Calculated properties

1. OH-terminated amorphous SiO₂ (4.1 OH nm⁻²), bis(ethylcyclopentadienyl)ruthenium adsorbed on a full inhibitor layer of 1,2,4-triazole (bound by triazole + OH* → C2H2N3* + H2O; 3.4 per nm²), 1.45 nm² cell, gas at 10 Pa: transition-state theory on optB88-vdW//r2SCAN+rVV10 (remark: not checked against measurements; one patch of a glass that a learned potential made; the slab has a lower form; with estimated vibrations) log10 of the fractional coverage of physisorbed or chemisorbed intact molecules in equilibrium with the gas at 250 °C, not counting reactions -5.4